Computed values

Mg3TeSe2 (Immm); LDA; calculated lowest direct bandgap 0.721 eV
Bi4Sb2S9 (Cm); rev-vdW-DF2; calculated lowest direct bandgap 0.447 eV
BiN2F5 (Immm), -1.5% biaxial strain in the (100) plane; HSE06+D3; calculated lowest direct bandgap 4.690 eV; energy difference ΔE with respect to the unstrained lattice 1.405 meV atom⁻¹; average in-plane normal stress (+ tensile, − compressive) -0.259 GPa
LiN3 (R-3m); rMS-RPBEl; calculated lowest direct bandgap 4.627 eV
CaTiN2 (I41/amd); HSE06 (remark: doubtful); calculated lowest direct bandgap 0.383 eV
ordered Cs0.5Na0.5BiTi2O6 (Amm2), under biaxial strain of -1.5% in the (001) plane, other dimensions fixed; PBEsol; calculated lowest direct bandgap 2.318 eV
C6H6N2O2Te (P-1); M05-2X; calculated lowest direct bandgap 5.680 eV
C10H5F5Fe (P2_1/m), under an applied pressure of 1 GPa; HSE06+D3; calculated lowest direct bandgap 4.832 eV
PbSn2S3 (P-3m1), same cell size and shape as PbSn2Se3; HSEsol; calculated lowest direct bandgap 0.269 eV
C2N2O6S2 (C2/c), at 6 GPa; HISS; calculated lowest direct bandgap 6.003 eV
ordered Si0.5Sn0.5 (P6_3mc); HSE06; calculated lowest direct bandgap 1.034 eV; VRH shear modulus G 44.01 GPa; E_Hill 107.8 GPa; second-order elastic constant C11 129.7 GPa; second-order elastic constant C12 38.62 GPa; second-order elastic constant C13 27.10 GPa
PbGe2Cl6 (C2/m), -2% uniaxial strain parallel to [100]; optB88-vdW; calculated lowest direct bandgap 2.671 eV